Simulation summary

Si, C–C complex (C_{i}–C_{i}), charge -1, spin 1/2, about Cs symmetry, nucleus: Si with 4 Si at 2.31 to 2.36 Å, 3.35 Å from the atom with the most spin, mean of 2 alike / PBEsol on HSE06 geometries (remark: the isotropic part lacks core polarization) / ²⁹Si a_iso -67.8 MHz / anisotropic part b of the silicon-29 hyperfine interaction (where A∥ = a + 2b) -4.94 MHz
4H-SiC in P63mc, N on C's site next to P on C's site, 4H polytype, charge +1, spin 1/2, on the hexagonal site of C and the hexagonal site of C, about C1 symmetry, nucleus: Si with 3 C at 1.87 to 1.89 Å and 1 N at 1.90 Å, 2.74 Å from the atom with the most spin / r2SCAN on HSE06 geometries (remark: sensitive to the k-mesh; the isotropic part lacks core polarization) / ²⁹Si a_iso 2.71 MHz / anisotropic part b of the silicon-29 hyperfine interaction (where A∥ = a + 2b) -5.54 MHz